DFT results

Crystal  System  Method  Remark  Result
CH2NH* → CHNH* + H* over the clean Al-terminated D023-ZrAl3(110) surface  -  RPBE//rev-vdW-DF2  -  forward activation barrier from the adsorbed reactant 0.87 eV; apparent activation energy relative to the gas-phase reactant -0.21 eV
reaction Rh(acac)(cod)* → Rh(acac)* + cod* on Rh(111) precovered with 5.7 CO per nm²  1.57 nm² cell, acac: acetylacetonate, cod: 1,5-cyclooctadiene  rev-vdW-DF2  this method missed its lab check on clean surfaces' barriers; only an estimate, as no saddle converged  forward activation barrier from the adsorbed reactant 2.46 eV; apparent activation energy relative to the gas-phase reactant -0.40 eV
SiH2I2* → SiHI2* + H* on Si-terminated PtSi(011) (b < a < c) with 5.1 F nm⁻² preadsorbed  slab cell with a surface area of 1.58 nm²  optB88-vdW//rev-vdW-DF2  the same calculation in rev-vdW-DF2 missed its lab check on clean surfaces' barriers; it may split as it lands  forward activation barrier from the adsorbed reactant 0.54 eV
reaction Ni(EtCp)2* → Ni(cyclo[C(CHCH3)CHCHCHCH])(EtCp)* + H* on Al/Ni-terminated NiAl(110) precovered with 7.3 CH3 per nm²  slab cell with a surface area of 1.64 nm²  RPBE//rev-vdW-DF2  the reactant is unbound in this method, so this means little  forward activation barrier from the adsorbed reactant 1.85 eV
reaction Co(acac)2* → Co(CH3C(O)CHC(CH2)O)(acac)* + H* on Si-terminated CoSi2(111) precovered with 16.1 Si per nm²  1.49 nm² cell, acac: acetylacetonate  RPBE//rev-vdW-DF2  the reactant is unbound in this method, so this means little  forward activation barrier from the adsorbed reactant 1.02 eV
the reaction Ru(C2H5)Cp(CO)2* → Ru(CH3CH)Cp(CO)2* + H* on Ru(10-15) precovered with 8.9 O per nm²  1.69 nm² cell  optB88-vdW//rev-vdW-DF2  the same calculation in rev-vdW-DF2 missed its lab check on clean surfaces' barriers; the layer rearranges into a higher form than its reference, and a lower one may exist; the layer has a lower arrangement that the search missed; the search may have missed a lower arrangement of the layer  forward activation barrier from the adsorbed reactant 0.91 eV
PH2* → PH* + H* on Pt(111)  -  r2SCAN+rVV10//rev-vdW-DF2  the same calculation in rev-vdW-DF2 missed its lab check  forward activation barrier from the adsorbed reactant 0.14 eV
MoO2Br2* → MoO2Br* + Br* on Mo(110) precovered with 23.2 B/nm²  slab cell with a surface area of 1.12 nm²  r2SCAN+rVV10//rev-vdW-DF2  the same calculation in rev-vdW-DF2 missed its lab check on clean surfaces' barriers; a ligand has nearly left the adsorbed molecule; the saddle has no imaginary mode on a rigid slab  forward activation barrier from the adsorbed reactant 0.07 eV